Calculated properties

InP (indium(III) phosphide), phosphorus-vacancy-assisted migration of phosphorus-site sulfur, q=+2 by r2SCAN (remark: The guest and the vacancy have formal charges of one sign, so they may repel, and be kept together only by the definition) -> migration barrier for 3D percolation 2.31 eV
Ge (germanium), migration of the manganese interstitial, q=+2, unpaired electrons: 5 by RPA+ on r²SCAN's orbitals -> migration energy E_m for 3D transport 0.56 eV
SiC, Mg migration by the interstitial mechanism, 4H, charge +2 by CCSD(T) embedded in RPA+ (remark: The region's orbitals weren't clearly set apart from the rest in both structures, so the two regions may not be alike; this method missed its lab check) -> migration energy barrier E_m within the (0 0 1) plane 2.68 eV
BAs (boron monoarsenide), migration of the tin interstitial, zinc-blende, q=+2 by RPA+ on r²SCAN's orbitals (remark: r2SCAN's barrier changed by +1.13 eV from the smaller supercell to the larger, so it may not be converged in the cell's size; In r2SCAN the search met a form with two or more host atoms on other elements' sites, 2.9 eV under the path's top; this method missed its lab check) -> migration energy E_m for 3D transport 3.04 eV
ZrO2 (zirconium oxide), migration of the zirconium vacancy, monoclinic, q=-4 by HSE06 (remark: not checked against measurements) -> energy barrier of the second-shortest elementary jump (3.44 Å) 2.99 eV
ZnO (zinc(II) oxide), migration of the sulfur interstitial, q=+2 by r2SCAN (remark: this method missed its lab check) -> migration energy barrier E_m within the (0 0 1) plane 0.88 eV
AlAs (aluminium arsenide), migration of the vanadium interstitial, q=0, unpaired electrons: 5 by RPA+ on HSE06's orbitals -> migration energy E_m for 3D transport 1.05 eV
tetragonal BaO2 in I4/mmm, Ba migration by the vacancy mechanism, charge: 2, path: the easiest by HSE06 on a learned potential's paths -> activation energy for migration 1.08 eV
Br2O3TeZn2 in Pccn, migration of the bromine vacancy, ion charge: -1, path: the easiest by HSE06 on a learned potential's paths -> activation energy for migration 0.68 eV
Sc2O3 (scandium(III) oxide), oxygen-vacancy-assisted migration of oxygen-site nitrogen, bixbyite, q=+1 by r2SCAN (remark: this method missed its lab check) -> migration energy E_m for 3D transport 1.52 eV
SrLu2O4 in Cmcm, O migration by the interstitial mechanism, charge: -2, path: the easiest by HSE06 on a learned potential's paths -> activation energy for migration 0.32 eV
ZnS (zinc(II) sulfide) in F-43m, migration of the tin interstitial, zinc-blende, q=+2 by HSE06 (remark: In r2SCAN a form with the displaced host atom further from the guest, or the host further rearranged, lies up to 0.2 eV below the lowest compact form) -> migration barrier for 3D percolation 0.37 eV
La2O3 (lanthanum(III) oxide) in P-3m1, migration of the nitrogen interstitial, hexagonal, q=+3 by r2SCAN -> 2D migration barrier in the (0 0 1) plane 0.56 eV, upper bound on the 3D migration barrier 1.86 eV
LaAlO3 (lanthanum aluminum oxide), oxygen-vacancy-assisted migration of oxygen-site nitrogen, rhombohedral, q=+1 by RPA+ on HSE06's orbitals (remark: this method missed its lab check) -> migration energy E_m for 3D transport 1.39 eV
InGaAs2, Br migration by the interstitial mechanism, ordered zinc-blende, charge +1 by HSE06 (remark: not checked against measurements) -> migration energy barrier E_m within the (0 0 1) plane 1.24 eV
HfSiO4, H migration by the interstitial mechanism, zircon-type, charge +1 by CCSD(T) embedded in RPA+ (remark: this method missed its lab check) -> activation energy for migration along [0 0 1] 0.46 eV
ZnTe, Be migration by the interstitial mechanism, zinc-blende, charge +2 by HSE06 (remark: this method missed its lab check) -> migration energy E_m for 3D transport 0.82 eV
Sr2CuO3 (distrontium copper trioxide) in Immm, migration of the oxygen vacancy, ion charge: -2, path: the easiest by HSE06 on a learned potential's paths -> activation energy for migration 0.92 eV
Al2O3 (aluminium oxide), migration of the oxygen vacancy, θ-phase, q=+2 by HSE06 (remark: not checked against measurements) -> energy barrier of the second-shortest elementary jump (2.57 Å) 1.77 eV
Y3Al5O12 (yttrium aluminum garnet), migration of the carbon interstitial, garnet, q=-2 by CCSD(T) embedded in RPA+ (remark: this method missed its lab check) -> migration energy E_m for 3D transport 1.46 eV
Ta (tantalum metal) in Im-3m, tantalum-vacancy-assisted migration of tantalum-site silicon, bcc by r2SCAN -> migration barrier for 3D percolation 0.92 eV, energy of the highest-lying transition state in which the impurity atom moves 0.82 eV, activation energy for diffusion 3.44 eV, vacancy formation energy (E_vf) 3.05 eV, solute-vacancy binding energy (positive = attractive) 0.52 eV
Si3N4 in P63/m, B migration by the interstitial mechanism, β-phase, charge -1 by HSE06 -> migration barrier E_m in the [0 0 1] direction 0.90 eV
hematite (iron sesquioxide), migration of the oxygen vacancy, ion charge: -2, path: the easiest by HSE06 on a learned potential's paths -> activation energy for migration 1.36 eV
In2O3, Ni migration by the interstitial mechanism, bixbyite, charge +2, unpaired electrons: 2 by r2SCAN (remark: this method missed its lab check) -> migration energy E_m for 3D transport 1.24 eV